Relaxed structures from a DFT study of these cases:
- an N dangling bond (backed by two Si) with O in place of the N near the interface of Si3N4 on Si(001)
- an N dangling bond (backed by two Si) near the interface of Si3N4 on Si(001)

They can include metastable forms and reference structures, such as a clean host or a free molecule. Learned potentials proposed many of the starting structures, and made any amorphous part.

A periodic cell (H17N71OSi163), relaxed in r2SCAN:
252
Lattice="11.5491 0 0 0 11.5491 0 0.5542 0.4135 28.1478" pbc="T T T"
N 6.865 3.52 0.024
Si 6.566 8.938 0.04
N 11.404 5.019 0.085
N 6.562 10.627 0.122
H 0.109 5.983 0.264
N 4.041 3.927 0.461
N 4.161 0.213 0.57
Si 9.717 0.449 0.796
Si 9.926 4.549 0.972
Si 9.721 8.458 0.972
Si 2.483 3.453 1.141
Si 5.644 3.79 1.209
Si 2.554 11.511 1.236
Si 2.817 7.717 1.324
Si 5.65 11.405 1.41
Si 5.212 7.824 1.542
Si 9.97 2.362 2.214
Si 2.127 5.656 2.34
Si 9.772 6.379 2.372
Si 5.887 5.799 2.504
Si 9.633 10.197 2.482
Si 5.995 1.909 2.573
Si 2.167 9.63 2.574
Si 2.27 1.799 2.702
Si 5.719 9.668 2.927
Si 8.039 2.155 3.721
Si 0.186 6.048 3.697
Si 0.203 2.141 3.785
Si 7.875 6.043 3.768
Si 0.102 9.877 3.765
Si 3.968 5.764 3.884
Si 7.827 9.841 3.951
Si 4.149 1.924 4.052
Si 3.843 9.727 4.218
Si 0.184 4.102 5.107
Si 7.931 4.072 5.113
Si 0.169 7.919 5.138
Si 0.167 0.217 5.191
Si 7.895 0.264 5.223
Si 7.854 7.879 5.238
Si 4.048 3.921 5.298
Si 3.951 7.692 5.316
Si 4.007 0.115 5.49
Si 9.829 4.053 6.513
Si 9.811 7.853 6.55
Si 9.811 0.174 6.598
Si 2.064 4.025 6.56
Si 6.022 4.026 6.558
Si 2.022 7.84 6.61
Si 5.932 7.832 6.596
Si 2.014 0.196 6.686
Si 6.014 0.181 6.682
Si 9.813 2.146 7.913
Si 9.815 5.943 7.933
Si 9.808 9.763 7.948
Si 2.04 2.148 7.983
Si 5.978 2.142 7.978
Si 2.055 5.926 7.956
Si 5.97 5.926 7.956
Si 2.068 9.761 7.971
Si 5.974 9.75 7.971
Si 7.911 2.146 9.314
Si 11.687 2.146 9.346
Si 4.009 2.151 9.292
Si 7.89 5.943 9.308
Si 11.713 5.927 9.334
Si 4.01 5.952 9.282
Si 7.886 9.735 9.336
Si 11.718 9.74 9.348
Si 4.02 9.77 9.301
Si 4.018 0.18 10.591
Si 7.893 0.179 10.599
Si 11.717 0.171 10.622
Si 4 4.067 10.678
Si 7.883 4.062 10.712
Si 11.717 4.057 10.74
Si 4.016 7.842 10.694
Si 7.875 7.814 10.735
Si 11.728 7.812 10.742
Si 5.951 0.218 11.917
Si 2.105 0.2 11.953
Si 5.917 4.082 12.038
Si 9.8 11.668 11.963
Si 2.113 4.079 12.094
Si 9.799 4.068 12.09
Si 2.12 7.828 12.116
Si 5.921 7.824 12.094
Si 9.799 7.78 12.105
Si 2.15 2.1 13.346
Si 5.886 2.122 13.306
Si 9.81 2.055 13.264
Si 2.075 9.851 13.326
Si 5.981 9.865 13.271
Si 9.799 9.754 13.351
Si 2.141 5.931 13.599
Si 5.885 5.911 13.554
Si 9.805 5.916 13.592
Si 7.856 2.016 14.523
Si 11.734 2.024 14.588
Si 4.05 10.012 14.564
Si 7.865 9.732 14.673
Si 11.71 9.776 14.712
Si 4.03 2.191 14.784
Si 7.812 5.843 14.916
Si 11.764 5.928 14.988
Si 4.03 5.925 15.108
Si 7.854 11.714 15.919
Si 4.122 8.217 15.972
Si 11.653 11.725 16.014
Si 4.026 0.273 16.11
Si 7.871 3.739 16.069
Si 11.726 3.792 16.092
Si 7.772 7.862 16.146
Si 11.836 7.982 16.252
Si 4.006 3.808 16.563
H 9.603 9.794 17.128
Si 9.69 0.693 17.265
Si 9.803 3.16 17.273
Si 9.734 8.308 17.316
Si 2.363 8.676 17.398
Si 6.034 11.698 17.383
Si 2.013 11.78 17.384
Si 5.909 8.525 17.465
Si 6.178 3.217 17.637
Si 1.828 3.318 17.72
N 6.075 10.13 18.18
N 2.13 10.249 18.261
N 6.282 1.547 18.446
N 1.668 1.641 18.459
N 2.774 7.43 18.55
N 5.661 7.374 18.742
H 6.387 6.663 18.805
N 9.81 3.999 18.858
N 6.657 4.334 18.936
N 1.344 4.511 18.945
H 11.589 7.173 18.904
H 6.794 10.097 18.911
N 4.025 5.096 19.434
Si 4.185 6.828 19.409
N 11.153 9.869 19.418
Si 9.986 11.173 19.366
Si 1.358 7.33 19.545
Si 9.835 8.725 19.624
Si 8.235 4.055 19.664
Si 11.332 4.221 19.753
Si 1.258 10.145 19.79
O 10.804 0.862 20
Si 0.831 1.364 20.005
Si 6.424 1.68 20.208
Si 5.379 4.292 20.182
N 8.817 10.134 20.169
Si 2.477 4.89 20.264
N 7.819 2.617 20.603
N 0.504 2.887 20.641
N 1.645 8.731 20.554
N 5.105 2.695 20.686
N 1.75 6.329 20.821
N 1.584 11.534 20.816
H 4.01 10.241 20.867
N 9.304 7.763 20.984
H 6.156 8.654 21.033
N 8.407 5.033 21.083
N 4.166 7.166 21.185
N 10.96 5.033 21.267
N 6.001 0.557 21.499
Si 2.59 7.719 21.532
H 6.538 5.767 21.609
Si 8.374 9.229 21.609
N 5.788 5.089 21.662
Si 9.608 6.135 21.676
N 6.646 9.226 21.72
N 3.097 4.366 21.81
N 3.998 10.387 21.878
Si 11.245 3.434 22.027
Si 8.321 3.559 21.98
Si 4.896 1.79 22.148
Si 4.296 5.694 22.209
Si 2.665 11.466 22.231
Si 5.712 10.568 22.283
N 3.182 1.567 22.358
N 9.789 2.722 22.372
H 11.605 8.761 22.496
Si 2.51 3.097 22.829
H 11.048 11.519 22.81
N 11.317 7.962 23.049
N 2.421 8.069 23.118
N 0.826 3.018 23.205
N 8.977 9.528 23.243
N 9.3 6.404 23.413
N 8.01 3.793 23.694
N 5.45 2.023 23.81
Si 9.828 8.069 23.833
N 2.109 10.828 23.806
N 10.903 11.503 23.817
N 8.229 0.926 23.864
Si 9.114 2.395 23.899
N 4.226 5.934 23.913
Si 1.114 7.418 23.933
N 6.058 10.811 23.996
N 1.366 5.775 24.082
H 4.445 7.908 24.241
Si 9.238 11.068 24.187
Si 2.679 9.236 24.32
Si 6.594 0.869 24.441
N 3.086 3.515 24.37
H 0.6 5.256 24.501
Si 8.4 5.309 24.469
Si 2.832 5.19 24.741
N 4.312 8.809 24.692
Si 11.993 2.73 24.832
Si 0.813 11.527 24.778
N 7.051 6.284 24.879
Si 5.503 5.625 25.014
N 10.286 2.493 25.069
Si 4.472 2.783 25.063
N 1.415 8.42 25.329
Si 5.568 9.758 25.283
N 1.302 1.474 25.532
N 10.108 8.381 25.558
N 5.244 4.125 25.787
N 11.954 4.072 25.893
N 8.822 10.823 25.863
N 9.12 4.868 26.004
N 11.903 10.7 26.15
N 6.583 0.994 26.186
Si 10.314 3.708 26.243
N 3.932 1.718 26.31
N 6.993 8.827 26.279
Si 11.674 9.023 26.265
Si 6.778 7.062 26.437
Si 8.83 9.21 26.357
N 2.819 5.327 26.481
N 4.757 10.566 26.518
N 5.201 6.506 26.564
Si 2.313 1.707 26.938
Si 5.043 0.621 26.997
H 4.046 10.023 26.991
Si 8.008 11.927 27.031
Si 4.447 5.051 27.066
Si 1.421 4.565 27.152
H 10.272 3.246 27.628
Si 8.589 5.07 27.673
N 7.798 6.57 27.683
Si 12.005 11.065 27.827
N 9.038 1.321 27.899
N 2.062 3.172 27.934
H 2.99 8.315 28.041
N 11.61 9.236 28.032
N 2.044 11.875 27.995
H 7.758 2.965 28.119
H 8.39 7.299 28.072
N 8.848 8.987 28.066

A periodic cell (H17N71OSi163, charge +1, net moment 1 μB), relaxed in r2SCAN:
252
Lattice="11.5491 0 0 0 11.5491 0 0.5542 0.4135 28.1478" pbc="T T T"
N 6.869 3.521 0.025
Si 6.566 8.939 0.034
N 11.412 5.01 0.096
N 6.57 10.629 0.128
H 0.097 5.985 0.245
N 4.042 3.92 0.462
N 4.163 0.209 0.573
Si 9.723 0.441 0.794
Si 9.928 4.543 0.968
Si 9.722 8.456 0.962
Si 2.485 3.445 1.136
Si 5.646 3.788 1.207
Si 2.555 11.511 1.235
Si 2.817 7.717 1.326
Si 5.652 11.403 1.409
Si 5.214 7.825 1.54
Si 9.968 2.356 2.223
Si 2.127 5.655 2.342
Si 9.771 6.378 2.377
Si 5.887 5.799 2.503
Si 9.633 10.186 2.49
Si 5.997 1.908 2.576
Si 2.164 9.626 2.58
Si 2.271 1.799 2.708
Si 5.718 9.664 2.93
Si 8.038 2.153 3.727
Si 0.186 6.043 3.696
Si 0.206 2.139 3.788
Si 7.875 6.041 3.768
Si 0.099 9.876 3.767
Si 3.969 5.763 3.884
Si 7.822 9.844 3.954
Si 4.151 1.924 4.053
Si 3.84 9.731 4.22
Si 0.183 4.102 5.113
Si 7.93 4.072 5.117
Si 0.166 7.917 5.143
Si 0.165 0.217 5.197
Si 7.895 0.265 5.23
Si 7.854 7.878 5.242
Si 4.047 3.92 5.302
Si 3.955 7.689 5.318
Si 4.007 0.115 5.496
Si 9.829 4.052 6.516
Si 9.809 0.174 6.602
Si 2.065 4.025 6.563
Si 6.022 4.025 6.56
Si 2.022 7.845 6.609
Si 5.933 7.834 6.599
Si 9.809 7.855 6.552
Si 2.013 0.198 6.687
Si 6.014 0.181 6.685
Si 9.812 2.145 7.918
Si 9.813 5.944 7.935
Si 2.039 2.148 7.986
Si 5.977 2.141 7.98
Si 2.057 5.928 7.956
Si 5.968 5.924 7.958
Si 2.07 9.765 7.973
Si 5.974 9.751 7.974
Si 9.808 9.765 7.951
Si 7.91 2.146 9.315
Si 11.686 2.147 9.347
Si 4.008 2.152 9.293
Si 7.889 5.945 9.309
Si 11.711 5.931 9.333
Si 4.01 5.955 9.282
Si 7.887 9.735 9.338
Si 11.716 9.741 9.349
Si 4.021 9.769 9.302
Si 4.018 0.18 10.588
Si 7.892 0.178 10.599
Si 11.719 0.172 10.622
Si 3.998 4.067 10.675
Si 7.88 4.061 10.711
Si 11.717 4.058 10.737
Si 4.016 7.844 10.693
Si 7.875 7.816 10.735
Si 11.73 7.816 10.742
Si 5.949 0.218 11.916
Si 2.106 0.201 11.952
Si 5.915 4.085 12.037
Si 9.8 11.668 11.962
Si 2.112 4.081 12.091
Si 9.798 4.071 12.087
Si 2.122 7.828 12.116
Si 5.92 7.824 12.092
Si 9.799 7.78 12.104
Si 2.15 2.103 13.34
Si 5.884 2.123 13.302
Si 9.81 2.056 13.26
Si 9.8 9.756 13.348
Si 2.075 9.851 13.323
Si 5.981 9.863 13.267
Si 2.142 5.932 13.596
Si 5.884 5.912 13.552
Si 9.805 5.917 13.589
Si 7.853 2.018 14.522
Si 11.736 2.026 14.586
Si 4.051 10.012 14.564
Si 7.864 9.732 14.671
Si 11.712 9.774 14.711
Si 4.028 2.195 14.782
Si 7.812 5.845 14.914
Si 11.766 5.928 14.985
Si 4.03 5.924 15.108
Si 7.858 11.714 15.914
Si 4.125 8.214 15.969
Si 11.651 11.727 16.008
Si 4.028 0.275 16.104
Si 7.872 3.741 16.067
Si 11.727 3.794 16.089
Si 7.776 7.863 16.142
Si 11.837 7.981 16.249
Si 4.007 3.811 16.562
H 9.605 9.796 17.119
Si 9.692 0.693 17.265
Si 9.803 3.162 17.273
Si 9.736 8.31 17.316
Si 2.367 8.676 17.397
Si 6.036 11.699 17.384
Si 2.014 11.781 17.384
Si 5.911 8.524 17.463
Si 6.18 3.217 17.638
Si 1.827 3.319 17.721
N 6.077 10.13 18.172
N 2.127 10.249 18.254
N 6.284 1.547 18.443
N 1.666 1.641 18.454
N 2.776 7.429 18.546
N 5.662 7.373 18.738
H 6.391 6.666 18.808
N 9.811 3.999 18.855
N 6.657 4.333 18.934
N 1.344 4.511 18.942
H 11.592 7.175 18.898
H 6.778 10.096 18.922
N 4.025 5.094 19.432
Si 4.186 6.826 19.407
N 11.153 9.871 19.417
Si 9.986 11.174 19.368
Si 1.36 7.33 19.543
Si 9.835 8.728 19.625
Si 8.236 4.055 19.664
Si 11.332 4.221 19.753
Si 1.258 10.145 19.79
O 10.804 0.867 19.995
Si 0.831 1.365 20.006
Si 6.426 1.679 20.21
Si 5.379 4.291 20.181
N 8.817 10.136 20.169
Si 2.478 4.889 20.264
N 1.649 8.732 20.55
N 7.821 2.617 20.602
N 0.508 2.889 20.641
N 5.105 2.692 20.684
N 1.752 6.329 20.819
N 1.585 11.535 20.814
H 4.009 10.237 20.868
N 9.304 7.764 20.983
H 6.151 8.642 21.046
N 8.407 5.033 21.081
N 4.169 7.165 21.183
N 10.961 5.034 21.266
N 6.002 0.556 21.499
Si 2.592 7.719 21.53
H 6.539 5.765 21.608
Si 8.373 9.229 21.608
N 5.789 5.087 21.661
Si 9.608 6.136 21.674
N 6.645 9.225 21.719
N 3.098 4.366 21.81
N 3.998 10.386 21.879
Si 11.246 3.435 22.027
Si 8.321 3.56 21.979
Si 4.895 1.789 22.147
Si 4.297 5.693 22.209
Si 2.666 11.466 22.231
Si 5.712 10.567 22.282
N 3.182 1.566 22.359
N 9.789 2.723 22.373
H 11.606 8.761 22.495
Si 2.51 3.096 22.83
H 11.049 11.521 22.81
N 11.318 7.962 23.047
N 2.422 8.068 23.116
N 0.826 3.018 23.207
N 8.977 9.529 23.243
N 9.3 6.406 23.41
N 8.01 3.795 23.694
N 5.45 2.023 23.81
Si 9.829 8.069 23.83
N 2.109 10.827 23.806
N 10.904 11.505 23.817
N 8.23 0.926 23.864
Si 9.113 2.396 23.899
N 4.226 5.934 23.914
Si 1.114 7.416 23.93
N 6.058 10.811 23.997
N 1.366 5.773 24.082
H 4.445 7.907 24.244
Si 9.238 11.068 24.184
Si 2.68 9.234 24.317
Si 6.595 0.869 24.439
N 3.086 3.514 24.372
H 0.597 5.254 24.493
Si 8.399 5.312 24.465
Si 2.832 5.189 24.74
N 4.312 8.808 24.694
Si 11.99 2.727 24.832
Si 0.814 11.525 24.776
N 7.051 6.287 24.881
Si 5.503 5.625 25.013
N 10.283 2.493 25.072
Si 4.473 2.782 25.061
N 1.417 8.416 25.327
Si 5.567 9.758 25.281
N 1.301 1.472 25.533
N 10.109 8.379 25.557
N 5.246 4.123 25.788
N 11.952 4.068 25.898
N 8.826 10.824 25.863
N 9.12 4.875 26.004
N 11.906 10.697 26.15
N 6.586 0.993 26.187
Si 10.311 3.711 26.241
N 3.934 1.717 26.312
N 6.994 8.828 26.283
Si 11.676 9.018 26.26
Si 6.776 7.062 26.438
Si 8.832 9.21 26.353
N 2.82 5.324 26.483
N 4.763 10.563 26.525
N 5.201 6.504 26.569
Si 2.314 1.704 26.934
Si 5.045 0.62 26.995
H 4.037 10.026 26.981
Si 8.012 11.926 27.027
Si 4.448 5.048 27.064
Si 1.423 4.561 27.152
H 10.256 3.258 27.633
Si 8.589 5.074 27.669
N 7.795 6.572 27.689
Si 12.011 11.057 27.824
N 9.044 1.316 27.906
N 2.063 3.167 27.935
H 2.984 8.313 28.046
N 11.614 9.23 28.032
N 2.044 11.873 27.998
H 7.757 2.965 28.11
H 8.391 7.301 28.071
N 8.85 8.988 28.066

A periodic cell (H17N71OSi163), relaxed in HSE06:
252
Lattice="11.5491 0 0 0 11.5491 0 0.5542 0.4135 28.1478" pbc="T T T"
N 6.871 3.521 0.033
Si 6.558 8.931 0.027
N 11.412 4.997 0.104
N 6.55 10.619 0.119
H 0.088 5.973 0.247
N 4.046 3.934 0.464
N 4.156 0.21 0.57
Si 9.708 0.443 0.799
Si 9.926 4.538 0.977
Si 9.716 8.461 0.963
Si 2.491 3.454 1.141
Si 5.647 3.792 1.211
Si 2.55 11.512 1.235
Si 2.823 7.715 1.345
Si 5.643 11.398 1.407
Si 5.216 7.822 1.552
Si 9.965 2.354 2.216
Si 2.131 5.65 2.345
Si 9.776 6.377 2.369
Si 5.891 5.797 2.509
Si 9.635 10.195 2.482
Si 5.991 1.905 2.572
Si 2.172 9.633 2.582
Si 2.272 1.799 2.703
Si 5.719 9.668 2.93
Si 8.035 2.151 3.722
Si 0.189 6.045 3.698
Si 0.202 2.14 3.784
Si 7.88 6.042 3.77
Si 0.104 9.875 3.766
Si 3.971 5.763 3.886
Si 7.829 9.841 3.952
Si 4.149 1.923 4.055
Si 3.846 9.73 4.224
Si 0.184 4.1 5.107
Si 7.932 4.07 5.114
Si 0.172 7.917 5.138
Si 0.167 0.217 5.192
Si 7.896 0.263 5.225
Si 7.857 7.878 5.239
Si 4.05 3.92 5.301
Si 3.953 7.691 5.315
Si 4.009 0.117 5.496
Si 9.83 4.051 6.514
Si 9.814 7.852 6.55
Si 9.812 0.173 6.599
Si 2.064 4.024 6.56
Si 6.023 4.025 6.559
Si 2.025 7.84 6.61
Si 5.934 7.832 6.596
Si 2.014 0.197 6.687
Si 6.017 0.181 6.685
Si 9.814 2.145 7.915
Si 9.815 5.942 7.933
Si 9.809 9.762 7.948
Si 2.04 2.148 7.985
Si 5.98 2.142 7.979
Si 2.056 5.926 7.956
Si 5.971 5.926 7.956
Si 5.975 9.749 7.972
Si 2.07 9.761 7.971
Si 7.912 2.146 9.315
Si 11.687 2.147 9.348
Si 4.01 2.151 9.292
Si 7.891 5.943 9.309
Si 11.713 5.927 9.335
Si 4.011 5.952 9.281
Si 7.888 9.733 9.337
Si 11.719 9.739 9.349
Si 4.022 9.769 9.301
Si 4.019 0.18 10.59
Si 7.894 0.179 10.599
Si 11.718 0.17 10.622
Si 4.002 4.068 10.677
Si 7.885 4.063 10.713
Si 11.717 4.057 10.74
Si 4.018 7.841 10.694
Si 7.876 7.813 10.736
Si 11.729 7.812 10.744
Si 5.952 0.218 11.917
Si 2.106 0.2 11.952
Si 5.918 4.082 12.039
Si 9.801 11.668 11.964
Si 2.114 4.079 12.092
Si 9.8 4.07 12.091
Si 2.122 7.826 12.117
Si 5.922 7.823 12.095
Si 9.799 7.78 12.106
Si 2.151 2.1 13.344
Si 5.887 2.122 13.306
Si 9.811 2.056 13.263
Si 2.076 9.851 13.324
Si 5.983 9.865 13.271
Si 9.798 9.756 13.352
Si 2.142 5.929 13.598
Si 5.886 5.91 13.556
Si 9.805 5.917 13.593
Si 7.858 2.018 14.523
Si 11.735 2.027 14.587
Si 4.051 10.012 14.562
Si 7.866 9.734 14.677
Si 11.711 9.776 14.709
Si 4.03 2.19 14.782
Si 7.814 5.844 14.919
Si 11.765 5.928 14.987
Si 4.03 5.919 15.108
Si 7.855 11.719 15.92
Si 4.121 8.214 15.968
Si 11.656 11.727 16.009
Si 4.029 0.272 16.11
Si 7.868 3.737 16.072
Si 11.725 3.792 16.093
Si 7.775 7.866 16.148
Si 11.837 7.984 16.25
Si 4.005 3.805 16.561
H 9.611 9.812 17.12
Si 9.697 0.693 17.259
Si 9.801 3.157 17.275
Si 9.739 8.323 17.312
Si 2.362 8.68 17.394
Si 6.036 11.701 17.384
Si 2.014 11.781 17.381
Si 5.905 8.527 17.461
Si 6.176 3.21 17.643
Si 1.827 3.315 17.722
N 6.083 10.131 18.168
N 2.131 10.25 18.253
N 6.279 1.548 18.45
N 1.671 1.642 18.453
N 2.771 7.43 18.543
N 5.649 7.376 18.735
H 6.377 6.672 18.806
N 9.806 3.993 18.858
N 6.653 4.329 18.937
N 1.341 4.505 18.947
H 11.59 7.187 18.884
H 6.805 10.096 18.895
N 4.02 5.094 19.43
Si 4.177 6.827 19.407
N 11.164 9.86 19.408
Si 10 11.162 19.352
Si 1.359 7.334 19.536
Si 9.845 8.722 19.623
Si 8.232 4.053 19.666
Si 11.328 4.214 19.753
Si 1.265 10.145 19.783
O 10.818 0.85 19.981
Si 0.837 1.361 19.997
Si 6.419 1.691 20.212
Si 5.374 4.292 20.183
N 8.835 10.128 20.162
Si 2.474 4.893 20.26
N 1.65 8.73 20.546
N 7.814 2.626 20.609
N 0.5 2.881 20.639
N 5.1 2.697 20.693
N 1.744 6.33 20.813
N 1.593 11.534 20.808
H 4.01 10.238 20.88
N 9.312 7.765 20.986
H 6.166 8.668 21.034
N 8.406 5.037 21.082
N 4.159 7.161 21.18
N 10.956 5.027 21.265
N 6.001 0.567 21.503
Si 2.584 7.714 21.528
H 6.538 5.762 21.605
Si 8.386 9.234 21.604
N 5.783 5.091 21.657
Si 9.608 6.137 21.679
N 6.657 9.246 21.712
N 3.093 4.369 21.805
N 4.005 10.398 21.886
Si 11.243 3.432 22.025
Si 8.324 3.565 21.982
Si 4.894 1.792 22.153
Si 4.289 5.691 22.203
Si 2.666 11.472 22.229
Si 5.718 10.579 22.285
N 3.181 1.571 22.358
N 9.787 2.721 22.371
H 11.607 8.732 22.481
Si 2.508 3.1 22.826
H 11.039 11.533 22.819
N 11.316 7.946 23.047
N 2.416 8.071 23.113
N 0.826 3.026 23.204
N 8.985 9.535 23.238
N 9.291 6.41 23.412
N 8.018 3.796 23.693
N 5.446 2.019 23.815
Si 9.827 8.072 23.827
N 2.099 10.835 23.798
N 10.897 11.516 23.824
N 8.23 0.931 23.876
Si 9.118 2.398 23.9
N 4.226 5.932 23.91
Si 1.115 7.417 23.936
N 6.064 10.81 23.999
N 1.373 5.777 24.098
H 4.429 7.915 24.249
Si 9.235 11.07 24.192
Si 2.67 9.245 24.309
Si 6.593 0.868 24.446
N 3.083 3.511 24.369
H 0.613 5.259 24.524
Si 8.402 5.311 24.471
Si 2.839 5.186 24.744
N 4.302 8.821 24.689
Si 11.999 2.737 24.831
Si 0.809 11.535 24.776
N 7.049 6.275 24.887
Si 5.497 5.623 25.014
N 10.293 2.508 25.064
Si 4.467 2.776 25.065
N 1.407 8.433 25.319
Si 5.565 9.76 25.283
N 1.302 1.478 25.533
N 10.104 8.39 25.55
N 5.233 4.124 25.785
N 11.958 4.074 25.899
N 8.812 10.821 25.863
N 9.124 4.875 26.007
N 11.9 10.709 26.148
N 6.579 0.991 26.189
Si 10.318 3.715 26.245
N 3.931 1.71 26.311
N 6.988 8.822 26.279
Si 11.665 9.035 26.254
Si 6.775 7.055 26.439
Si 8.824 9.209 26.354
N 2.82 5.323 26.486
N 4.761 10.56 26.524
N 5.198 6.501 26.56
Si 2.315 1.704 26.941
Si 5.043 0.615 27
H 4.041 10.021 26.983
Si 8.001 11.921 27.035
Si 4.446 5.047 27.066
Si 1.427 4.556 27.159
H 10.261 3.236 27.628
Si 8.589 5.071 27.674
N 7.792 6.569 27.689
Si 11.998 11.067 27.825
N 9.03 1.31 27.906
N 2.074 3.169 27.937
N 11.599 9.244 28.02
N 2.035 11.876 28
H 7.762 2.967 28.126
H 8.385 7.301 28.067
H 2.997 8.314 28.064
N 8.841 8.982 28.061
